DFT results

| Crystal | Space group | System | Method | EA [eV] |
|---|---|---|---|---|
| Ca$_{2}$BaBr$_{6}$ | P$\bar{3}$1m | (11$\bar{2}$0)-oriented surface, 3.7 Å film | r2SCAN meta-GGA | 2.2 |